Calculated properties

formula, space group, system, functional, remark, E_surf [J/m^2], observed
CoCu, R3̄m, "(112̄0) facet, 4.9 Å thick film", EAM (force field), -, 2.0, -
hexagonal Gd2O3, P-3m1, "(0001) surface, 11.9 Å film", GGA-PBE, -, 0.7, -
ordered In₀.₈Ga₀.₂Te, C2/m, "(100) facet, 12.4 Å thick film", GGA-PBEsol, -, 0.4, -
rutile VO₂, P4₂/mnm, "(001) facet, 4.2 Å thick film", r²SCAN, -, 1.8, -
phenacite-type Ge₃N₄, -, "(0001) facet, 6.2 Å thick film", PBE+D3, doubtful: it includes the strain energy of another functional's geometry, 2.1, -
AgAl, R-3m, "(10-10) surface, 6.7 Å film", GGA-PBEsol, -, 1.0, -
FeCoNi, I4mm, "(100) facet, 6.1 Å thick film", LDA, doubtful: it includes the strain energy of another functional's geometry, 3.4, -
Pt2GeSi, Pmn21, "(100) surface, 7.3 Å film", rSCAN, doubtful: it includes the strain energy of another functional's geometry, 1.4, -
epsilon-Au₃In, -, "(100) facet, 9.4 Å thick film", GGA-PBE, doubtful: it includes the strain energy of another functional's geometry, 0.5, -
EuGaAl2As, P3m1, "(11-20) surface, 4.2 Å film", GGA-PBEsol, -, 0.8, -
Ru, Fm3̄m, "(110) facet, 9.4 Å thick film", GGA-PBE, -, 2.8, -
ScCu2InO4, C2/m, "(010) surface, 8.1 Å film", MS2, doubtful: it includes the strain energy of another functional's geometry, 1.1, -
Ag₂PdSn, Pmmn, "(100) facet, 9.3 Å thick film", PET-MAD-S 1.6 (machine-learned potential), -, 0.9, -
CsKH₂F₄, I422, "(100) facet, 14.8 Å thick film", GGA-PBEsol, "doubtful: the cells may differ in a second way, such as a distortion that only some of them made, so their differences needn't come from the stated change", 0.1, -
Li₂HCl, R3̄m, "(101̄0) facet, 5.8 Å thick film", MACE-MPA-0 (machine-learned potential), -, 0.2, -
bcc Fe, -, "(001) facet, 4.2 Å thick film", MACE-MPA-0 (machine-learned potential), -, 2.5, Fe (Im-3m): mean surface energy 1.95 J/m² (in ultra high vacuum or helium)
Al3P2As, Imm2, "(010) surface, 11.8 Å film", GGA-PBE, doubtful: it includes the strain energy of another functional's geometry, 0.9, -
Ta₂MoCN₂, Amm2, "(010) facet, 4.5 Å thick film", r²SCAN, -, 3.6, -
MgHg₃ZnTe₅, Imm2, "(100) facet, 4.5 Å thick film", PET-OMat-S (machine-learned potential), -, 0.1, -
RuPdSi₄, R3̄m, "(112̄0) facet, 8.1 Å thick film", r²SCAN, doubtful: it includes the strain energy of another functional's geometry, 1.3, -
breithauptite (NiSb), P6₃/mmc, "(112̄0) facet, 5.9 Å thick film", GGA-PBEsol, -, 1.2, -
CaBe₂Ge₂, P4/nmm, "(100) facet, 6.0 Å thick film", LDA, doubtful: it includes the strain energy of another functional's geometry, 1.2, -
Ga2Al2P3As, Cm, "(010) surface, 9.8 Å film", MACE-MPA-0 (machine-learned potential), -, 0.7, -
ordered In₀.₅Ga₀.₅P, R3̄m, "(112̄0) facet, 7.6 Å thick film", PBE+D3(BJ), doubtful: it includes the strain energy of another functional's geometry, 0.8, -